Computed values

According to r2SCAN, TaFePd6 (P4/mmm) has a volumetric mass density of 12.27 g/cm³, a ΔE vs. competing phases of -16 meV atom⁻¹, an atomisation energy per atom of 4.99 eV/atom and a total DOS at the Fermi energy of 0.35 per eV per atom.
At the r2SCAN level, monoclinic BiIn2O5 (C2/c, no. 15) shows a volumetric mass density of 7.61 g/cm³, a ΔE vs. competing phases of 107 meV atom⁻¹, an atomisation energy per atom of 4.10 eV/atom and a total DOS at the Fermi energy of 0.32 per eV per atom.